formula  space group  theory  remark  formation energy from the elements [eV atom⁻¹]
AlInCuLiTeS3  P1, triclinic  PET-OMAD-S+D3(BJ) (machine-learned potential)  -  -0.78
RaNa4P2  R-3m, rhombohedral  r2SCAN  -  -0.63
MgGeTe2  R-3m, rhombohedral  PET-OMat-S (machine-learned potential)  -  -0.44
Sn3HfSSe7  P3m1, trigonal  r²SCAN+D3(BJ)  -  -0.73
fergusonite lutetium orthoniobate  -  rSCAN  doubtful: it includes the strain energy of another functional's geometry  -3.49
RbK2Cu3AsP  R3m  r²SCAN+D4  -  -0.37
MgCaC4  Cmmm, orthorhombic  SCAN  -  0.07
ordered HgS0.25Se0.25Te0.5  R3m, rhombohedral  PET-OMat-S (machine-learned potential)  -  -0.13
PbHgSTe  Pmm2  SOGGA  -  -0.14
HfSrSb  I4/mmm, tetragonal  LDA  doubtful: it includes the strain energy of another functional's geometry  -0.63
Nb2W4C3Si3  P3m1, trigonal  TM  -  -0.22
NbHf3C2N2  P-6m2, hexagonal  SG4  -  -1.19